First-principles data

r²SCAN run on Ru2Sc2Tm3 (C2/c) finished: volume = 23 Å³ per atom
r2SCANh run on Ga7Cu16TlB8S32 (P-4) finished: density = 4.45 g/cm³
HSE06 run on Ag2Sr4O5 (C2/m) finished: calculated least direct gap = 3.60 eV, density = 5.53 g/cm³, energy above competing phases = 35 meV/atom
HSE06 run on Na2MoO2F4·H2O (P2_12_12_1) finished: calculated least direct gap = 5.39 eV
r2SCAN+rVV10 run on KSb5S8 (Pc) finished: bulk modulus = 24 GPa
r²SCAN run on FeB-type manganese monoboride (Pnma) finished: density = 6.56 g/cm³, energy above competing phases = -81 meV/atom, cohesive energy = 5.18 eV/atom, states at Fermi level = 0.19 per eV per atom; vs experimental value: density = 6.45 g/cm³ (FeB type, directly measured, not X-ray, direct density measurement)
G0W0 with the Bethe-Salpeter equation (from r2SCAN) run on SF8 (P-1) finished: calculated optical gap by G0W0 and the Bethe-Salpeter equation = 3.77 eV, energy of the lowest direct exciton by G0W0 and the Bethe-Salpeter equation = 3.77 eV, calculated binding energy of the exciton that the optical gap counts = 8.19 eV
r²SCAN run on CoLiSi2O6 (C2/c) finished: volume = 10 Å³ per atom
r2SCANh run on chalcopyrite CuAlS2 (I-42d) finished: formation energy = -1.0 eV per atom
r²SCAN run on Bi3ScO6 (R-3) finished: shear modulus = 36 GPa, Young's modulus = 92 GPa
r²SCAN run on BaMgSiO4 (P63) finished: bulk modulus = 78 GPa
r²SCAN run on half-Heusler SnPtHf finished: shear modulus = 73.5 GPa, Young's modulus = 190 GPa
r²SCAN run on LaB2C2(101) (P4/mbm) finished: work function = 2.6 eV
r²SCAN run on CuTi24Hf8C20S16 (R-3m), no spin finished: volume = 13 Å³ per atom
r²SCAN run on Rh2GaO6 (P4_2/mnm) finished: density = 6.69 g/cm³, energy above competing phases = 54 meV/atom, cohesive energy = 4.58 eV/atom, states at Fermi level = 0.23 per eV per atom
G₀W₀@r2SCAN run on AlTiPN4 (R3), start: r²SCAN finished: least direct gap by G0W0 from r2SCAN = 3.69 eV, excess of the least direct gap over the band gap by G0W0 from r2SCAN = 0.08 eV